Simulation summary

| Crystal | Symmetry | System | Method | Remark | Result |
|---|---|---|---|---|---|
| NbSi₂ | P6₂22, #180 | substitutional gold impurity at the silicon site, rich limits set by the pure elements or spontaneous vacancies, ignoring other compounds | r2SCAN | not checked against measurements | solution energy of Au under Nb-rich conditions, relative to bulk Au 0.95 eV; solution energy of Au under Si-rich conditions, relative to bulk Au 1.75 eV |
| near-interfacial nitrogen vacancy in the SiO₂/GaN(11̄00) system | - | 3.3 Å into the GaN from interface 1, at a site bonded to 4 Ga | r2SCAN | one site in one model; a metastable level in HSE06; the same calculation in HSE06 missed its lab check | +3/+2 trap level above the GaN valence band edge 0.03 eV; +2/+1 trap level above the GaN valence band edge 0.01 eV |
| one Co atom inserted into an a-C:H network containing 36% hydrogen | - | charge -1, Fermi level at mid-gap, mean over cells' lowest sites | r²SCAN+rVV10 on r²SCAN geometries | not checked against measurements; the glass is a bond-switching model; charge or spin leaves the guest in some cells; the glass settled further in some cells | solution energy with bulk cobalt as the reference state 2.20 eV; solution energy referenced to the isolated Co atom -2.70 eV |
| an O vacancy near the interface of orthorhombic HfO2(100) on amorphous SiO2 | - | 0.4 Å into the orthorhombic HfO2 from interface 2, at a site bonded to 2 Hf | HSE06 | one site in one model | total spin magnetization in charge state -2 0.00 μB; d_min(Hf–Hf) across the vacancy, q = -2 3.01 Å |
| aqueous cleavage of the Si-Ge bond of SiH-Ge at a corner of a ten-atom cage cut from silicon and capped with H, as on a (111) face, with Si elsewhere (a cluster model of SiGe) by F⁻ | - | 3 further explicit waters, etchant at 1 mol/L, associative path | r²SCAN-D4/SMD//B3LYP-D4 | this method missed its lab check | Gibbs free energy change from the separated reactants to the product complex at 25 °C 20.4 kJ/mol |
| gaseous ethylenediamine | - | C atom (bonded to 2 H, N and C; one of 2 alike), isolated molecule | CCSD(T) with a fixed core hole on r²SCAN+rVV10 geometries | - | C 1s chemical shift referenced to the carbon atom bonded to 4 H in the free CH₄ molecule 0.42 eV |
| amorphous gallium zinc oxide with an atomic Ga:Zn ratio of 1:1 | - | O atom (neighbours Ga at 1.83 Å (which has 4 O), Ga at 1.87 Å (4 O), Zn at 1.93 Å (3 O); 2.88 Å from the defect) at an O vacancy holding two H (charge 0; as two H on metals; the missing O was bonded to 2 Ga and 1 Zn; nearest metals Ga at 1.8 Å, Ga at 2.1 Å, Zn at 2.1 Å, Ga at 3.5 Å and Zn at 3.7 Å) | r²SCAN ΔSCF | not checked against measurements; a learned potential made the glass | XPS chemical shift ΔE_b of the O 1s level relative to its mean in the defect-free film 0.45 eV |
| decomposition of Co(CO)₄* to Co(CO)₃* + CO* on the (100) face of CoSi terminated by both cobalt and silicon and carrying 20.5 Co adatoms per square nanometer | - | 1.17 nm² cell | rev-vdW-DF2 | - | d_TS(Co-C), breaking bond 2.32 Å; imaginary frequency of the transition state (magnitude, rigid slab) 94 cm^-1; net atomic Bader charges summed over the adsorbate in the transition state -1.54 e; zero-point energy correction to the forward activation energy -0.01 eV |